Calculated properties

Crystal, Space group, System, experiment, Method, Remark, VBM depth below vacuum [eV]
stannite Cu2MnSnSe4 (103), #121, "terminated by half a layer of Mn, with Se beneath, from the bulk band edges", -, HSE, -, 5.63
monoclinic Sr2V3O8 (31-1), #12, "O-terminated, with O and V beneath, from the bulk band edges", -, r²SCAN+U, -, 4.71
tetragonal SrS2 (100), #140, "terminated by half a layer of Sr, with S beneath, from the bulk band edges", -, r²SCAN, -, 3.75
monoclinic Y2ZnO4 (100), #12, "O-terminated, with O and Y beneath, from the bulk band edges", -, r²SCAN, -, 6.48
orthoferrite TmFeO3 (001), -, "O-terminated, with 2 O and Tm beneath, from the bulk band edges", -, HSE, 4f levels left out, 6.13
cubic TiMnIrGe (100), #216, "terminated by half a layer of MnIr, with TiGe beneath, from the bulk band edges", -, HSE, -, 3.66
Pb7SnTe8, Fm-3m, "(110) surface, ending in half a plane of Pb4Te4 over Pb3SnTe4, from the bulk band edges", -, r²SCAN+rVV10, -, 4.33
CsCuUSe3, Cmcm, "(010) surface, ending in Cs over 2 Se, from the bulk band edges", -, r²SCAN+rVV10, -, 2.16
tetragonal Ga2Te5 (101), #87, "Te-terminated, with Ga beneath, from the bulk band edges", -, r²SCAN+rVV10, -, 5.38
rhombohedral Ba2LaSbO6 (11-20), #148, "terminated by half a layer of O, with O beneath, from the bulk band edges", -, HSE, -, 6.69
triclinic Sr(AsF6)F (010), #2, "F-terminated, with F beneath, from the bulk band edges", -, r²SCAN, -, 9.58
cubic perovskite LaCrO3 (211), -, "terminated by half a layer of O, with LaCrO beneath, from the bulk band edges", -, r²SCAN+U, -, 5.16
orthorhombic Gd2WO6 (120), #19, "terminated by half a layer of O, with half a layer of O and O beneath, from the bulk band edges", -, HSE, -, 7.79
CsSmSiS4, P212121, "(001) surface, ending in Cs over S, from the bulk band edges", -, HSE, 4f levels left out, 4.44
trigonal NiSnTeO6 (0001), #163, "terminated by half a layer of Sn, with 3 O beneath, from the bulk band edges", -, HSE, -, 7.97
monoclinic BaSc2Si3O10 (130), #11, "O-terminated, with O and O beneath, from the bulk band edges", -, r²SCAN, -, 7.59
tetragonal CuGa3As2Te2 (114), #115, "CuGa3As2Te2-terminated, with CuGa3As2Te2 beneath, from the bulk band edges", -, r²SCAN+rVV10, -, 4.66
open-framework Si (Si24), -, "(011) surface, Si-terminated, with Si and Si beneath, from the bulk band edges", Si (Fd-3m): ionisation energy 5.15 eV (photoelectric threshold), HSE, -, 4.94
monoclinic MnSn5Se6 (001), #12, "terminated by half a layer of Sn, with Se beneath, from the bulk band edges", -, r²SCAN+rVV10, -, 4.05
NaPr2IrO6, P21/c, "(010) surface, ending in O over O and Pr, from the bulk band edges", -, HSE, 4f levels left out, 5.36
tetragonal Li2SnF6 (110), #136, "terminated by F (out of 3 F), with 2 F (out of 3 F) and Li4Sn2F6 beneath, from the bulk band edges", -, HSE, -, 11.96
C10H8CoN2S2, C2/c, "(11-1) surface, ending in H (out of CoH) over C, N, H (out of CH), C, half a plane of C, H, C (out of CH), C, C4H4S2, CN, H, Co (out of CoH) and CoH, from the bulk band edges", -, HSE, -, 6.64
monoclinic RbV3O8 (010), #11, "terminated by O (out of VO), with V (out of VO), O, O, RbVO2, O, O and VO beneath, from the bulk band edges", -, r²SCAN, -, 7.92
kagome-staircase Ni3V2O8 (110), -, "O-terminated, with half a layer of O and NiVO beneath, from the bulk band edges", -, HSE, -, 8.53